| formula | symmetry | system | functional | result |
|---|---|---|---|---|
| monoclinic ordered Sn$_{0.75}$Ge$_{0.25}$ | C2/m, No. 12 | uniaxial strain ∥ [100]: +1.5% | PBEsol | lattice constant a 11.55 Å; lattice constant b 11.12 Å; c lattice constant 3.105 Å; mass density 7.138 g/cm3; average nearest-neighbor distance 2.824 Å; shortest Sn–neighbor distance in the first coordination shell 2.844 Å |
| trigonal Al$_{6}$N$_{5}$P | P3m1, No. 156 | - | PBEsol | lattice constant a 3.204 Å; c lattice constant 15.86 Å; mass density 3.097 g/cm3; average nearest-neighbor distance 1.932 Å; shortest Al–neighbor distance in the first coordination shell 1.902 Å; longest Al bond length in the first coordination shell 1.931 Å |
| trigonal ZrVN$_{2}$ | P$\bar{3}$m1, No. 164 | - | PBEsol | lattice constant a 2.937 Å; c lattice constant 5.508 Å; mass density 6.870 g/cm3; average nearest-neighbor distance 2.136 Å; shortest V–neighbor distance in the first coordination shell 2.084 Å; longest V bond length in the first coordination shell 2.084 Å |
| monoclinic SnSi$_{3}$CGe$_{3}$ | Cm, No. 8 | - | PBEsol | lattice constant a 12.56 Å; lattice constant b 3.835 Å; c lattice constant 6.634 Å; mass density 4.564 g/cm3; average nearest-neighbor distance 2.186 Å; β angle of the conventional unit cell 99.71 deg |